First-principles data

According to r2SCAN+rVV10, K2P2S6 (space group Immm) has a B$_{0}$ of 17 GPa.
According to r2SCAN+U shifted to the HSE06 gap, rhombohedral RhPdCo$_{2}$O$_{6}$ (space group #146) has a theoretical absorption onset energy minus bandgap of 0.13 eV, an energy at which direct absorption first reaches 10 per micrometre of 1.95 eV, an optical absorption coefficient for vertical transitions at a wavelength of 589 nm of 39 per μm and an ideal solar cell efficiency for a 0.5 μm thick absorber with direct absorption only of 22.5 %.
At the r2SCAN+rVV10 level, orthorhombic La$_{3}$Sb$_{2}$As (space group #71) shows a main component V$_{zz}$ of the EFG tensor at Sb of -0.54 ×10²¹ V/m², an asymmetry parameter η of the Sb EFG tensor of 0.39, an abs(C$_{Q}$) for Sb of 7.11 MHz, a highest-frequency Sb NQR line of 2.07 MHz, a main component V$_{zz}$ of the EFG tensor at As of 2.06 ×10²¹ V/m² and an asymmetry parameter η of the As EFG tensor of 0.23.
At the GW (G0W0 from r2SCAN) level, monoclinic WRb$_{2}$O$_{4}$ (space group #12) shows a theoretical lowest direct bandgap of 7.47 eV, a Z(VBM) of 0.78, a Z$_{CBM}$ of 0.87, a theoretical band gap including spin-orbit coupling of 7.31 eV and a theoretical E$_{g}$^dir (with SOC) of 7.47 eV.
At the r2SCAN level, orthorhombic PdIrCa (space group #74) shows a reflectivity (450 nm) of 59 %, a reflectivity (550 nm) of 61 %, a reflectivity (633 nm) of 64 % and a reflectivity (650 nm) of 65 %.
At the HSE06 level, rhombohedral Ba$_{2}$CmTaO$_{6}$ (space group #148) shows a theoretical band gap of 4.5 eV.
According to r2SCAN+U shifted to the HSE06 gap, monoclinic UCrRbO$_{6}$ (space group #14) has a refractive index (589 nm, 7° from c) of 1.95, a refractive index n$_{b}$ at 589 nm of 1.99 and a refractive index at 589 nm nearly parallel to a* of 2.05.
At the r2SCAN+U level, monoclinic VNbO$_{4}$ (space group #15) shows a Curie–Weiss temperature of 9.5 K.